rutile TiO₂, chromium replacing titanium (Cr_Ti), charge -1, spin 3/2, about D2h symmetry
functional: DFT-HSE06
combined contribution of all chromium atoms to the net spin magnetisation: 2.82 electrons
combined contribution of all oxygen atoms to the net spin magnetisation: 0.10 electrons
combined contribution of all titanium atoms to the net spin magnetisation: 0.09 electrons

sinoite (Si₂N₂O), chromium replacing silicon (Cr_Si), defect charge +1, electron spin 1/2, point symmetry ~C1
functional: DD-PBE0 on HSE06 geometries
combined contribution of all chromium atoms to the net spin magnetisation: 1.17 electrons
combined contribution of all nitrogen atoms to the net spin magnetisation: -0.22 electrons
combined contribution of all oxygen atoms to the net spin magnetisation: 0.01 electrons
combined contribution of all silicon atoms to the net spin magnetisation: 0.04 electrons